[rev-vdW-DF2] CH₃CH₂CH* → CH₃CH₂C* + H* on Ni(111) (remark: this method missed its lab check; the saddle is mainly another motion than the bond's breaking): activation barrier from the adsorbed reactant = 0.15 eV
[r2SCAN] Al_i in amorphous Ta₃N₅, charge +3, mean over cells' lowest sites (remark: this method missed its lab check; a learned potential made the glass): distance from Al to its nearest atom = 1.90 Å
[ωB97M-V/C-PCM//B3LYP-D4] aqueous-phase oxidation of InCl₂(H₂O)-NH₂ (a model cluster for InN) with H₂O₂ at the In-N bond, 3 further explicit waters, etchant at 1 mol/L, multistep oxidation (remark: this method missed its lab check; probably too high, as this functional overestimates saddles with a long O-O bond; includes the metal's uptake of water; the metal may hold too few waters): Gibbs energy of the second transition state relative to the separated reactants (In-O forms, N-O forms, In-N breaks and O-O breaks, 25 °C) = 123.3 kJ/mol
[ωB97M-V//ωB97X-D3(BJ)] gas-phase dissociation SnCl3(NEtMe)⁺ → SnCl3⁺ + NEtMe (remark: not checked against measurements; the ion is at best metastable): dissociation energy at 0 K = 2.97 eV
[HSE06 on r2SCAN geometries] a-InGaZnO₄ (cooling rate 3 K/ps), O atom (bonded to 4 Zn; 2.91 Å from the defect) at an O vacancy (charge +2; the missing O was bonded to 2 In, 1 Ga and 1 Zn; nearest metals Zn at 2.0 Å, In at 2.4 Å, Ga at 2.6 Å, In at 2.8 Å and Zn at 3.2 Å) (remark: such values missed their lab check; a learned potential made the glass): quadrupole coupling C_Q of ¹⁷O = 1.59 MHz
[RPBE//rev-vdW-DF2] MoI₂* → MoI* + I* on Mo(110) (remark: a bond is so stretched that an adsorbate may be little more than its pieces): activation barrier from the adsorbed reactant = 0.40 eV
[HSE06 on r2SCAN geometries] Ga₂O₃ with an amorphous structure, O atom (neighbours Ga at 1.89 Å (which has 4 O), Ga at 1.89 Å (4 O), Ga at 1.90 Å (3 O); 5.6 Å from the defect) at an O vacancy holding one H (charge 0; as H on metal; the missing O was bonded to 3 Ga; nearest metals Ga at 1.7 Å, Ga at 1.8 Å, Ga at 2.4 Å, Ga at 3.0 Å and Ga at 3.2 Å) (remark: a learned potential made the glass; this form is never the stable one in HSE06): net s spin on the atom (in its PAW sphere) = 0.013 electrons, net p spin on the atom (in its PAW sphere) = 0.106 electrons
[LAK on r2SCAN geometries] amorphous InGaZnO_x (In/Ga/Zn molar ratio 2/2/1), In atom (with a share of the trapped electrons; neighbours O at 2.11, 2.13 and 2.18 Å; nearest metal In at 2.87 Å; 6.32 Å from the defect) at interstitial H (charge -1; as a hydroxyl; nearest metals Ga at 2.6 Å, In at 2.6 Å, Ga at 2.6 Å, In at 2.7 Å and Ga at 3.1 Å) (remark: such values missed their lab check, which had only other elements; a learned potential made the glass; it may ionize in a larger cell; metals trap two of the electrons, and in HSE06 such forms are almost never as stable as charge +1): quadrupole coupling C_Q of ¹¹⁵In = -301 MHz, field-gradient asymmetry η = 0.11
[B3LYP-D4/C-PCM with no outer waters] aqueous [NbCl5(H2O)], octahedral, singlet: O-H bond length of the most positive H = 0.973 Å, zero-point energy = 80.6 kJ/mol, coordination number of Nb = 6
[r2SCAN+rVV10] antipolar Pbca-HfO₂ with 3.12% of the host cations replaced by strontium and 1.56% of the oxygen sites left vacant to compensate, clamped to the polar phase's (111) plane at +1% biaxial strain, in its own lowest orientation, one quasi-random Hf31SrO63 cell: effective coordination number of Sr = 6.5, mean bond length of Sr = 2.472 Å, effective coordination number of Hf = 6.7, mean bond length of Hf = 2.137 Å, effective coordination number of O = 3.4, mean bond length of O = 2.137 Å
[r2SCAN] Si₃N₄/Si(111) interface with a nearby nitrogen vacancy, 2.9 Å into the amorphous Si3N4 from interface 2, at a site bonded to 3 Si (remark: one site in one model; shallow levels aren't counted; includes a wider rearrangement of the stack): stable charge across the gap of Si = -1 e
[r2SCAN] corundum (alumina), Cl_{O}-Si_{Al} associate, charge 0, atom: Al with 5 O at 1.80 to 2.08 Å and 1 Cl at 2.12 Å, 2.1 Å from the defect: Bader charge of Al (ground state) = 2.49 e, change in the Bader charge of Al (from the perfect crystal) = -0.02 e
[harmonic transition-state theory on rev-vdW-DF2] surface reaction H₂O_ad → OH_ad + H_ad on Si-terminated MoSi₂(112) (tetragonal phase) in the presence of 12.1 coadsorbed O per nm², 1.24 nm² cell (remark: this method missed its lab check on clean surfaces' barriers; the layer has a lower arrangement that the search missed; the surface itself rearranges; may include a further rebuilding of the surface; any barrier to entering the layer is left out): log10 of the reaction probability per collision from the gas (300 °C, if the layer doesn't block it) = 0.0
[optB88-vdW//r2SCAN+rVV10] bare (110) face of tungsten, MoCl5 adsorbed on a full inhibitor layer of tris(dimethylamino)(methyl)silane (bound by SiMe(NMe2)3 → SiC5H15N2* + C2H6N*; 1.3 per nm²), less one molecule per cell,, 1.48 nm² cell (remark: not checked against measurements): molecular adsorption energy (negative if bound) = -6.33 eV
[PBEsol+SOC + Landauer transport] Cu at the Σ11 (113)[11̄0] symmetric tilt grain boundary in fcc Ir, substituting for Ir, 8.16 solute atoms per nm² (remark: the same calculation in r2SCAN missed its lab check on pure metals' clean boundaries; may not be converged): specific resistance added to the clean boundary's = 0.257 fΩ m², specific resistance = 0.585 fΩ m², mean electron reflection probability = 53.1 %, Landauer conductance per area = 0.9081 ×10¹⁵ S/m²
[RPBE//rev-vdW-DF2] SiH₂Cl₂* → SiHCl₂* + H* on Si-terminated C54-TiSi₂(111) with 8.8 Br/nm² preadsorbed, 1.36 nm² cell (remark: the layer has a lower arrangement that the search missed; the surface itself rearranges; counts from the reactant's rearranged layer; the top may be too high, as its layer is in a higher form than the reactant's; the search may have missed a lower arrangement of the layer; may include a further rebuilding of the surface; the layer is metastable): energy of the transition state relative to the gas-phase reactant = 3.02 eV